Calculated properties

Calculations on the gas-phase reaction Hf(OEt)4 + H2S → Hf(OEt)3(SH) + EtOH with transition-state theory on PBE0-D3(BJ) (remark: not checked against measurements; the saddle lies below the separated products; the barrier from the reactants' complex may be much higher) yield a log10 of the reaction frequency per molecule (s⁻¹) in 100 Pa of co-reactant at 200 °C of 0.8, a log10 of the reaction frequency per molecule (s⁻¹) in 100 Pa of co-reactant at 300 °C of 0.8 and a log10 of the reaction frequency per molecule (s⁻¹) in 100 Pa of co-reactant at 400 °C of 0.9.

Calculations on an O atom (bonded to 1 In and 2 Ga; 3.13 Å from the defect) at interstitial H (charge -1; as H on metal; nearest metals Ga at 1.6 Å, Zn at 2.1 Å, Ga at 2.7 Å, Ga at 3.1 Å and Ga at 3.2 Å) in In-Ga-Zn oxide (amorphous, 1:2:1 metal atomic ratio) with HSE06 on r²SCAN geometries (remark: such values missed their lab check; a learned potential made the glass; usually not the lowest form at this charge; includes a lasting rearrangement of the glass) yield a ¹⁷O quadrupolar coupling constant C_Q of 4.99 MHz.